{"formula": "Ru substituting for Co at the coincidence interface of Si-terminated CoSi2(111) with Ru(0001)", "case": "1 solute per 0.86 nm², 7:13 surface unit cell match, twist angle 5.2°, Ru strain 2% and 2%", "xc": "DFT (r2SCAN)", "remark": "not checked against measurements; an idealized interface, with no sites tried inside the Ru; the conductor would break within itself first", "segregation energy to the Ru free surface created by fracture, relative to a substitutional solute in bulk CoSi2 (negative if bound) [eV]": 2.07}